Calculated properties

rhombohedral LaGaO3 (space group R-3c), Te substituting for Ga, 1 in 6 by DFT-HSE06 → a-axis length 5.533 Å, c-axis lattice parameter 14.16 Å, average distance from the dopant site to its 6 nearest neighbors 2.285 Å, lattice volume change on a per-atom basis 6.025 %
Pt5SSe5Te4 (space group P3m1, #156), selenium-site phosphorus (PSe) (site 2 of 5), 1 in 15 by HSE06+D3(BJ) → mean density of states in a window of roughly ±0.4 eV centred on E_F 0.217 states/eV per atom
Lu2O5Ti (space group Cmcm, #63) by SCAN+rVV10 (remark: doubtful: it includes the strain energy of another functional's geometry) → heat of formation -3.73 eV/atom
AgPd3Te (space group P2_1/m, #11), (010) slab, 7.1 Å film by DFT-HSE06 → mean density of states in a window of roughly ±0.2 eV centred on E_F 0.314 states/eV per atom